Simulation summary

ZrGe₄O₁₀ in P-1, triclinic
functional: r²SCAN
net magnetization: 0.00 μB per atom

ZrTi₄N₂ in R-3m, rhombohedral
functional: r²SCAN+D4
remark: the magnetic order is undecided
net magnetization: 0.10 μB per atom

SrGaP in Pnma, orthorhombic, (101) surface plane
functional: r²SCAN
surface formation energy: 0.73 J/m²

CuCd₂(PO₄)₂ in P-1, triclinic
functional: HSE06
HSE06 BTE mean free path Λ50 at 50% thermal conductivity accumulation at room temperature: 39.4 nm
relative weight of the four-phonon channel in the scattering of phonons that carry heat, from HSE06-based Boltzmann transport at room temperature: 13.9 %

PtAg₂ in P-3m1, trigonal
functional: r²SCAN
G: 49 GPa
Young's modulus (Y): 134 GPa

ScGeSe3 in Cmc21, (010) surface
functional: r²SCAN+rVV10
surface formation energy: 0.14 J/m²

Nd₃Ga₃Al₂SnO₁₄ in P321, trigonal
functional: r²SCAN
remark: 4f moments left out
net magnetization: 0.00 μB per atom

LiVSiO₄ in Pnma, orthorhombic
functional: r²SCAN+U
density: 3.59 g/cc
signed distance to the hull of all other phases (positive above): 15 meV per atom

B2 cesium auride, (110) surface plane
functional: r²SCAN
surface formation energy: 0.19 J/m²

LiBeAs in P4/nmm, tetragonal
functional: HSE06
heat of formation: -0.57 eV per atom

Y₆CN₂ in C2/m, monoclinic, (40-1) surface plane
functional: r²SCAN
surface formation energy: 1.16 J/m²

tristrontium tungstate in Fm-3m, cubic
functional: r²SCAN
heat of formation: -2.85 eV per atom

Ti2CN in R-3m
functional: r²SCAN with the coupling to phonons
Sommerfeld coefficient γ (r2SCAN, SOC-corrected where applicable): 4.51 mJ/(mol K²)

Th₆Cd₂₃ in Fm-3m, cubic
functional: r²SCAN, quasi-harmonic to first order
mean linear thermal expansion coefficient at room temperature from r2SCAN: 18.1 ppm/°C
mode-averaged Grüneisen parameter at room temperature calculated with the r²SCAN functional: 2.20
αV BT (300 K, r²SCAN): 3.80 MPa/K

PaN in Fm-3m
functional: r²SCAN
G: 101 GPa
Young's modulus (Y): 265 GPa

BeGeP2 in I-42d
functional: AMSET without the carriers' screening of phonons (r²SCAN's bands fitted to HSE06's, with spin-orbit coupling)
μp at 600 K from AMSET: 142 cm²/(V s)
peak thermoelectric power factor (PF) for holes calculated with AMSET at 600 K: 61.7 μW/(cm K²)
AMSET thermopower at 600 K for 10¹⁹ cm⁻³ hole doping: 423 uV/K
figure of merit zT at 600 K and optimal hole doping, using an assumed value of κl: 1.51
hole mobility μh at 600 K along the second-highest-mobility axis (AMSET): 144 cm²/(V s)
Fröhlich scattering rate for holes in the pristine material at 600 K: 23.7 per ps

MnGa3 in P42/mnm
functional: r²SCAN+DMFT at 600 K with a fixed double counting
relative resistivity variation (assumed scattering rate 1/τ → 0.1/τ): 21 %
paramagnetic-state electron thermal conductivity at 600 K from dynamical mean-field theory: 2.9 W/(m·K)

MgFeGaO₄ in Imma, orthorhombic
functional: r²SCAN+U
mean atomic volume: 10.6 Å^3/atom

Ho₂Be₂SiO₇ in P-42₁m, tetragonal, temperature: 300
functional: Boltzmann equation in the hybrid HSE06
direction-averaged lattice thermal conductivity κ_lat at room temperature from the HSE06 phonon BTE: 7.11 W/(m·K)
HSE06-BTE phonon thermal conductivity at room temperature, minimised over all directions: 6.44 W/(m·K)
HSE06 Boltzmann-transport lattice thermal conductivity anisotropy (highest/lowest direction) at room temperature: 1.31
avg. phonon linewidth/frequency (300 K, BTE, HSE06): 1.78 %
κC/(κP + κC) at room temperature (phonon BTE, HSE06): 7.89 %

AuGeTe in Pmn21
functional: r²SCAN+D4
mean atomic volume: 25.9 Å^3/atom

ScCo₂Sn₂ in Pmmn, orthorhombic
functional: r²SCAN
mean atomic volume: 17.6 Å^3/atom

BaMn2O4 in Pbcm
functional: r²SCAN+U
heat of formation: -2.33 eV per atom

CuCdAlS₃ in C222₁, orthorhombic, carriers: electrons
functional: PBEsol, with HSE06's band energies
electron mobility along the highest-mobility axis (full matrix elements): 430 cm²/(V s)
electron weighted mobility μw (mobility × DOS mass^(3/2)): 40 cm²/(V s)
electron momentum scattering time: 51 fs
absolute value of the Seebeck coefficient S at n = 10¹⁸ cm⁻³ (n-type, same model): 260 uV/K
acoustic phonon contribution to electron resistivity (to the nearest 5%): 5 %
HSE06 electron DOS effective mass: 0.22 mₑ

Mn₆Si₂B in P-62m, hexagonal, spin-restricted
functional: r²SCAN
theoretical electronic band gap: 0.00 eV

Ba₂Ge₃O₈ in C2/m, monoclinic
functional: r²SCAN
net magnetization: 0.00 μB per atom

ordered Sn₀.₅Ge₀.₅O₂ in Cmmm, orthorhombic
functional: full matrix elements in PBEsol, on HSE06's bands
μn computed using full matrix elements: 410 cm²/(V s)

Ag₂MgGeTe₄ in I-42m, tetragonal
functional: r²SCAN+rVV10
density: 5.43 g/cc
signed distance to the hull of all other phases (positive above): 34 meV per atom
cohesive energy of the solid: 3.04 eV per atom

Ac₂SnTe in I4₁/amd, tetragonal
functional: r²SCAN+rVV10
remark: without scattering by electrons; metallic, and in good metals electrons carry most of the heat; the lattice part leaves out scattering by electrons, so may be too high
κL along a at room temperature (BTE, r2SCAN): 12.33 W/(m·K)
κph(300 K) parallel to b from the Peierls–Boltzmann equation at the r²SCAN level: 12.33 W/(m·K)
lattice contribution to the c-axis thermal conductivity at room temperature from Boltzmann transport theory at the r2SCAN level: 8.38 W/(m·K)
average LTC at room temperature excluding isotope scattering, from r2SCAN Boltzmann transport calculations: 11.13 W/(m·K)
κL along the highest-κ direction at room temperature (r2SCAN, BTE): 12.33 W/(m·K)

ordered TiGe₁.₅Si₀.₅ in Amm2, orthorhombic, spin-orbit: if heavy
functional: anisotropic Eliashberg theory in r²SCAN
anisotropic Eliashberg Tc (r2SCAN, with any spin-orbit correction): 0.0 K

Sc₂Ni₃Be in P6₃/mmc, hexagonal, (10-11) surface plane, spin-restricted
functional: r²SCAN
work function φ: 3.31 eV

Li₂AgGa₂ in R-3m, rhombohedral
functional: anisotropic Eliashberg theory in r²SCAN
anisotropic Eliashberg Tc (r2SCAN, with any spin-orbit correction): 0.5 K

Tb2MgSe4 in Fd-3m
functional: Boltzmann equation in r²SCAN
proportion of κL due to wave-like phonon tunnelling at room temperature (Boltzmann equation, r2SCAN): 3.75 %
κL anisotropy (max/min) at room temperature from the r²SCAN phonon BTE: 1.00
worst-direction phonon thermal conductivity kph at room temperature (Boltzmann transport, r2SCAN): 4.72 W/(m·K)
average frequency-normalised phonon linewidth at room temperature (Boltzmann transport, r2SCAN): 1.32 %
mean phonon thermal conductivity at room temperature calculated with the r2SCAN functional: 4.7 W/(m·K)